First-principles data

amorphous In-Zn oxide (In:Zn = 2:1), O atom (bonded to 3 In and 1 Zn; 3.54 Å from the defect) at interstitial H (charge +1; as a hydroxyl; nearest metals Zn at 2.3 Å, In at 2.6 Å, In at 2.7 Å, In at 2.8 Å and In at 2.8 Å) | LAK on r2SCAN geometries (remark: such values missed their lab check; a learned potential made the glass) | NQCC C_Q for ¹⁷O -3.24 MHz
amorphous InGaZnO$_{4}$ with a low mass density of 5.53 g cm⁻³, O atom (bonded to 2 Ga and 1 Zn; 2.85 Å from the defect) at an O vacancy holding one H (charge +1; as H on metal; the missing O was bonded to 1 In, 2 Ga and 1 Zn; nearest metals Ga at 1.7 Å, In at 2.5 Å, Ga at 2.6 Å, Zn at 2.7 Å and Ga at 3.4 Å) | DFT-r2SCAN (remark: such values missed their lab check; a learned potential made the glass) | NQCC C_Q for ¹⁷O 5.26 MHz | electric field gradient asymmetry parameter 0.56
amorphous In-Ga-Zn oxide (In:Ga:Zn = 5:1:3), O atom (bonded to 3 In and 1 Ga; 3.70 Å from the defect) at interstitial H (charge -1; as H on metal; nearest metals In at 1.9 Å, In at 1.9 Å, In at 2.5 Å, In at 2.8 Å and Zn at 3.3 Å) | LAK on r2SCAN geometries (remark: such values missed their lab check; a learned potential made the glass; usually not the lowest form at this charge) | NQCC C_Q for ¹⁷O 2.64 MHz
amorphous phase of In-Ga-Zn-O with 4:1:1 cation stoichiometry, O atom (bonded to 3 In and 1 Zn at 1.93 to 2.49 Å), undefected host, quenched structure no. 4 | r2SCAN with semicore states (remark: such values missed their lab check; a learned potential made the glass) | NQCC C_Q for ¹⁷O 1.50 MHz
a-GaZnO (Ga:Zn = 2:1), O atom (bonded to 2 Ga and 1 Zn at 1.80 to 1.93 Å), undefected host, quenched structure no. 2 | DFT-r2SCAN (remark: such values missed their lab check; a learned potential made the glass) | NQCC C_Q for ¹⁷O 5.47 MHz | electric field gradient asymmetry parameter 0.30
amorphous phase of In-Ga-Zn-O with 2:1:2 cation stoichiometry, O atom (bonded to 2 Ga and 1 Zn; 2.87 Å from the defect) at an O vacancy (charge +2; the missing O was bonded to 2 Ga and 1 Zn; nearest metals Zn at 2.1 Å, Ga at 2.3 Å, Ga at 2.8 Å, Zn at 3.1 Å and In at 3.1 Å) | DFT-r2SCAN (remark: such values missed their lab check; a learned potential made the glass) | NQCC C_Q for ¹⁷O 5.66 MHz | electric field gradient asymmetry parameter 0.18
a-InGaO (In:Ga = 2:1), O atom (bonded to 2 In and 1 Ga; 2.86 Å from the defect) at interstitial H (charge -1; as H on metal; nearest metals Ga at 1.8 Å, In at 1.8 Å, In at 2.9 Å, Ga at 3.0 Å and Ga at 3.3 Å) | HSE06 on r2SCAN geometries (remark: such values missed their lab check; a learned potential made the glass; usually not the lowest form at this charge) | NQCC C_Q for ¹⁷O 4.92 MHz
amorphous In-Ga-Zn oxide (In:Ga:Zn = 2:2:1), O atom (bonded to 1 In, 1 Ga and 1 Zn; 2.76 Å from the defect) at interstitial H (charge +1; as a hydroxyl; nearest metals Zn at 2.4 Å, Zn at 2.4 Å, In at 2.7 Å, In at 3.4 Å and Ga at 3.5 Å) | HSE06 on r2SCAN geometries (remark: such values missed their lab check; a learned potential made the glass) | NQCC C_Q for ¹⁷O 5.08 MHz
amorphous phase of In-Ga-Zn-O with 1:1:2 cation stoichiometry, O atom (of a hydroxyl; neighbours Zn at 2.05 Å (which has 5 O), In at 2.24 Å (6 O), Zn at 2.24 Å (4 O); H at 0.972 Å; 0.97 Å from the defect) at interstitial H (charge -1; as a hydroxyl; nearest metals Zn at 2.5 Å, In at 2.6 Å, Zn at 2.6 Å, Zn at 2.9 Å and Zn at 3.0 Å) | HSE06 on r2SCAN geometries (remark: such values missed their lab check; a learned potential made the glass; it may ionize in a larger cell; metals trap two of the electrons, and in HSE06 such forms are almost never as stable as charge +1; includes a lasting rearrangement of the glass) | NQCC C_Q for ¹⁷O -5.85 MHz | electric field gradient asymmetry parameter 0.21
a-InZnO (In:Zn = 1:2), O atom (bonded to 2 In and 2 Zn at 2.01 to 2.26 Å), undefected host, quenched structure no. 2 | HSE06 on r2SCAN geometries (remark: such values missed their lab check; a learned potential made the glass) | NQCC C_Q for ¹⁷O 2.35 MHz
amorphous phase of In-Ga-Zn-O with 1:4:1 cation stoichiometry, O atom (bonded to 1 In and 2 Ga; 3.12 Å from the defect) at interstitial H (charge +1; as a hydroxyl; nearest metals Ga at 2.5 Å, Zn at 2.5 Å, In at 3.0 Å, Ga at 3.4 Å and In at 3.4 Å) | LAK on r2SCAN geometries (remark: such values missed their lab check; a learned potential made the glass) | NQCC C_Q for ¹⁷O 5.02 MHz
amorphous phase of In-Ga-Zn-O with 4:2:3 cation stoichiometry, O atom (bonded to 2 In and 2 Zn; 2.74 Å from the defect) at interstitial H (charge -1; as a hydroxyl; nearest metals In at 2.3 Å, In at 2.5 Å, Zn at 2.5 Å, In at 2.6 Å and In at 2.8 Å) | DFT-r2SCAN (remark: such values missed their lab check; a learned potential made the glass; metals trap two of the electrons, and in HSE06 such forms are almost never as stable as charge +1; the sign means little, as η is near 1) | NQCC C_Q for ¹⁷O -2.96 MHz | electric field gradient asymmetry parameter 0.94
amorphous In-Ga-Zn oxide (In:Ga:Zn = 1:3:2), O atom (bonded to 2 In and 1 Zn; 2.74 Å from the defect) at an O vacancy (charge 0; the missing O was bonded to 1 In, 1 Ga and 1 Zn; nearest metals Zn at 1.7 Å, In at 2.0 Å, Ga at 2.6 Å, Zn at 3.2 Å and Ga at 3.6 Å) | LAK on r2SCAN geometries (remark: such values missed their lab check; a learned potential made the glass) | NQCC C_Q for ¹⁷O 3.76 MHz
amorphous phase of In-Ga-Zn-O with 1:1:4 cation stoichiometry, O atom (bonded to 1 In, 1 Ga and 2 Zn; 2.99 Å from the defect) at an O vacancy holding two H (charge 0; as two H on metals; the missing O was bonded to 1 Ga and 2 Zn; nearest metals Zn at 1.8 Å, Zn at 1.9 Å, Ga at 2.4 Å, Zn at 3.3 Å and Ga at 3.3 Å) | HSE06 on r2SCAN geometries (remark: such values missed their lab check; a learned potential made the glass) | NQCC C_Q for ¹⁷O -2.59 MHz
amorphous phase of In-Ga-Zn-O with 2:1:1 cation stoichiometry, O atom (bonded to 3 In and 1 Ga; to 2 In, 1 Ga and 1 Zn without the defect; 3.77 Å from the defect) at an O vacancy holding two H (charge +2; as one H on metal and a hydroxyl; the missing O was bonded to 1 In, 1 Ga and 1 Zn; nearest metals Ga at 1.8 Å, Zn at 2.1 Å, In at 2.1 Å, Ga at 3.0 Å and Zn at 3.6 Å) | HSE06 on r2SCAN geometries (remark: such values missed their lab check; a learned potential made the glass; includes a lasting rearrangement of the glass) | NQCC C_Q for ¹⁷O 5.26 MHz
a-InZnO (In:Zn = 1:3), O atom (bonded to 2 In and 2 Zn; 3.88 Å from the defect) at interstitial H (charge +1; as a hydroxyl; nearest metals Zn at 2.3 Å, Zn at 2.4 Å, Zn at 2.5 Å, Zn at 2.6 Å and Zn at 2.7 Å) | DFT-r2SCAN (remark: such values missed their lab check; a learned potential made the glass; the sign means little, as η is near 1) | NQCC C_Q for ¹⁷O 2.40 MHz | electric field gradient asymmetry parameter 0.96
amorphous In-Ga-Zn oxide (In:Ga:Zn = 10:1:1), O atom (bonded to 4 In at 2.09 to 2.46 Å), defect-free, quenched sample 1 | DFT-r2SCAN (remark: such values missed their lab check; a learned potential made the glass; the sign means little, as η is near 1) | NQCC C_Q for ¹⁷O 2.24 MHz | electric field gradient asymmetry parameter 0.98
amorphous phase of In-Ga-Zn-O with 2:1:3 cation stoichiometry, O atom (bonded to 2 In and 1 Zn; 3.01 Å from the defect) at an O vacancy holding one H (charge +1; as H on metal; the missing O was bonded to 2 In and 1 Zn; nearest metals Zn at 1.8 Å, In at 2.0 Å, In at 2.3 Å, In at 3.3 Å and Zn at 3.5 Å) | HSE06 on r2SCAN geometries (remark: such values missed their lab check; a learned potential made the glass) | NQCC C_Q for ¹⁷O 5.49 MHz
amorphous phase of In-Ga-Zn-O with 3:1:2 cation stoichiometry, O atom (bonded to 1 In and 3 Zn at 1.87 to 2.25 Å), undefected host, quenched structure no. 5 | LAK on r2SCAN geometries (remark: such values missed their lab check; a learned potential made the glass) | NQCC C_Q for ¹⁷O 1.58 MHz
amorphous phase of In-Ga-Zn-O with 5:1:6 cation stoichiometry, O atom (bonded to 2 In and 2 Zn at 1.99 to 2.15 Å) (the lower in coupling of 2 such), undefected host, quenched structure no. 2 | r2SCAN with semicore states (remark: such values missed their lab check; a learned potential made the glass) | NQCC C_Q for ¹⁷O -2.46 MHz
a-GaZnO (Ga:Zn = 1:1), O atom (bonded to 2 Ga and 1 Zn; 3.84 Å from the defect) at an O vacancy holding two H (charge +2; as one H on metal and a hydroxyl; the missing O was bonded to 2 Ga and 2 Zn; nearest metals Ga at 1.8 Å, Zn at 2.6 Å, Zn at 2.9 Å, Ga at 3.0 Å and Zn at 3.1 Å) | HSE06 on r2SCAN geometries (remark: such values missed their lab check; a learned potential made the glass) | NQCC C_Q for ¹⁷O 6.86 MHz
amorphous In-Ga-Zn oxide (In:Ga:Zn = 1:2:1), O atom (of a hydroxyl; neighbours Ga at 1.88 Å (which has 4 O), Ga at 2.04 Å (5 O); H at 0.966 Å; 0.97 Å from the defect) at interstitial H (charge -1; as a hydroxyl; nearest metals Ga at 2.5 Å, Ga at 2.6 Å, Ga at 2.9 Å, Ga at 3.0 Å and Zn at 3.2 Å) | LAK on r2SCAN geometries (remark: such values missed their lab check; a learned potential made the glass; metals trap two of the electrons, and in HSE06 such forms are almost never as stable as charge +1; the sign means little, as η is near 1) | NQCC C_Q for ¹⁷O 7.53 MHz | electric field gradient asymmetry parameter 0.94
a-InGaO (In:Ga = 1:1), O atom (bonded to 1 In and 2 Ga; 3.97 Å from the defect) at interstitial H (charge -1; as a hydroxyl; nearest metals In at 2.7 Å, In at 2.7 Å, Ga at 2.9 Å, In at 3.0 Å and In at 3.0 Å) | HSE06 on r2SCAN geometries (remark: such values missed their lab check; a learned potential made the glass; metals trap two of the electrons, and in HSE06 such forms are almost never as stable as charge +1) | NQCC C_Q for ¹⁷O 6.45 MHz
a-GaZnO (Ga:Zn = 1:2), O atom (bonded to 1 Ga and 3 Zn; 3.22 Å from the defect) at interstitial H (charge +1; as a hydroxyl; nearest metals Ga at 2.4 Å, Zn at 2.5 Å, Zn at 2.6 Å, Ga at 2.8 Å and Zn at 3.1 Å) | HSE06 on r2SCAN geometries (remark: such values missed their lab check; a learned potential made the glass) | NQCC C_Q for ¹⁷O 2.34 MHz
a-InZnO (In:Zn = 1:1), O atom (bonded to 2 In and 2 Zn; 2.76 Å from the defect) at an O vacancy (charge +2; the missing O was bonded to 3 In and 1 Zn; nearest metals In at 2.1 Å, Zn at 2.5 Å, In at 2.6 Å, In at 2.6 Å and In at 3.5 Å) | DFT-r2SCAN (remark: such values missed their lab check; a learned potential made the glass; includes a lasting rearrangement of the glass) | NQCC C_Q for ¹⁷O 2.68 MHz | electric field gradient asymmetry parameter 0.69
amorphous phase of In-Ga-Zn-O with 1:3:6 cation stoichiometry, O atom (bonded to 1 In, 1 Ga and 2 Zn at 1.92 to 2.22 Å), undefected host, quenched structure no. 4 | r2SCAN with semicore states (remark: such values missed their lab check; a learned potential made the glass) | NQCC C_Q for ¹⁷O -2.46 MHz
amorphous In-Zn oxide (In:Zn = 1:5), O atom (bonded to 2 In and 2 Zn; 3.82 Å from the defect) at interstitial H (charge -1; as a hydroxyl; nearest metals Zn at 2.3 Å, Zn at 2.3 Å, In at 2.5 Å, Zn at 2.6 Å and Zn at 2.6 Å) | LAK on r2SCAN geometries (remark: such values missed their lab check; a learned potential made the glass; it may ionize in a larger cell; metals trap two of the electrons, and in HSE06 such forms are almost never as stable as charge +1; includes a lasting rearrangement of the glass) | NQCC C_Q for ¹⁷O 2.08 MHz
amorphous form of Ga$_{2}$O$_{3}$, O atom (bonded to 3 Ga at 1.82 to 1.85 Å), undefected host, quenched structure no. 3 | r2SCAN with semicore states (remark: such values missed their lab check; a learned potential made the glass) | NQCC C_Q for ¹⁷O 5.53 MHz